Calculated properties

r2SCAN run on amorphous InGaZnO4 of low density (4.75 g/cm³), O atom (bonded to 2 In and 1 Zn; 3.98 Å from the defect) at an O vacancy (charge +2; the missing O was bonded to 2 In, 1 Ga and 1 Zn; nearest metals Ga at 2.1 Å, In at 2.2 Å, In at 2.7 Å, Zn at 2.9 Å and Ga at 3.1 Å) (remark: not checked against measurements; a learned potential made the glass; includes a lasting rearrangement of the glass; without the cell's charged background, about 0.2 eV higher per unit of positive charge; with the core hole its sign may differ) finished: initial-state O 1s core-level binding energy shift relative to the O average in the defect-free film = 0.16 eV, initial-state ΔBE(O 1s) vs. the same atom without the defect = 0.30 eV